Simulation summary

At the PBEsol level, alpha-GeS (remark: doubtful: it includes the strain energy of another functional's geometry) shows an energy relative to the rocksalt structure of -21.15 meV/atom. According to PBEsol, MgO (Pm3̄n) (remark: doubtful: it includes the strain energy of another functional's geometry) has an energy relative to the rocksalt structure of 195.7 meV/atom. At the MS2 level, B2 CsCl shows an energy relative to the rocksalt structure of 16.56 meV/atom. At the revPBE level, LuS (F4̄3m) (remark: doubtful: it includes the strain energy of another functional's geometry) shows an energy relative to the rocksalt structure of 295.3 meV/atom. At the LDA level, wurtzite AlN (P6₃mc) (remark: doubtful: it includes the strain energy of another functional's geometry) shows an energy relative to the rocksalt structure of -97.45 meV/atom. At the GFN1-xTB (tight binding) level, PbSe (P6₃/mmc) shows an energy relative to the rocksalt structure of 110.8 meV/atom. According to GFN1-xTB (tight binding), PbTe (Pm3̄m) has an energy relative to the rocksalt structure of 179.5 meV/atom. At the r2SCAN level, ScAs (F4̄3m) shows an energy relative to the rocksalt structure of 504.4 meV/atom. According to SevenNet-l3i5 (machine-learned potential), zincblende ScN has an energy relative to the rocksalt structure of 304.0 meV/atom. At the TPSS level, WC-type VN (P6̄m2) shows an energy relative to the rocksalt structure of -206.4 meV/atom. According to LDA, CaS (F-43m) (remark: doubtful: it includes the strain energy of another functional's geometry) has an energy relative to the rocksalt structure of 364.9 meV/atom. At the r2SCAN level, KCl (F-43m) (remark: doubtful: it includes the strain energy of another functional's geometry) shows an energy relative to the rocksalt structure of 140.0 meV/atom. According to PET-MAD-S 1.6 (machine-learned potential), HfN (P6₃/mmc) has an energy relative to the rocksalt structure of 2.87 meV/atom. According to r2SCAN+D4, CdSe (P6₃/mmc) has an energy relative to the rocksalt structure of 33.70 meV/atom. According to BLYP, KBr (F4̄3m) has an energy relative to the rocksalt structure of 64.90 meV/atom. According to PBE+U, wurtzite CuCl has an energy relative to the rocksalt structure of -134.9 meV/atom. At the MACE-MPA-0 (machine-learned potential) level, SrO (P6₃/mmc) (started as P63/mmc) shows an energy relative to the rocksalt structure of 47.06 meV/atom. According to SCAN, wurtzite LiCl has an energy relative to the rocksalt structure of 12.86 meV/atom. At the PBE level, cinnabar CdTe (P3121) shows an energy relative to the rocksalt structure of -41.35 meV/atom. At the PET-OMat-S+D3(BJ) (machine-learned potential) level, NaCl (P6₃/mmc) (started as P-62m) shows an energy relative to the rocksalt structure of 62.75 meV/atom. According to PBE, LuSe (F4̄3m) (remark: doubtful: it includes the strain energy of another functional's geometry) has an energy relative to the rocksalt structure of 343.8 meV/atom. According to r2SCAN, AgCl (Pm3̄m) (remark: doubtful: it includes the strain energy of another functional's geometry) has an energy relative to the rocksalt structure of 120.5 meV/atom. At the r2SCAN+rVV10 level, zincblende PbS shows an energy relative to the rocksalt structure of 303.7 meV/atom. At the WC level, wurtzite MgS (started as Cmc21) (remark: doubtful: it includes the strain energy of another functional's geometry) shows an energy relative to the rocksalt structure of 71.19 meV/atom.